[DFT-r2SCAN] MgInO₂ (Pmmn): density = 4.91 g/cm³, energy above competing phases = 43 meV/atom, cohesive energy = 4.66 eV/atom
[DFT-r2SCAN] LiCoN (Pnma): magnetic moment = 0.00 μB/atom
[DFT-HSE06] BeAs₂O₆ (P3̄1m): magnetic moment = 0.00 μB/atom
[r²SCAN+rVV10] CuMgZnInSe₄ (I4̄): volume = 24.2 Å³/atom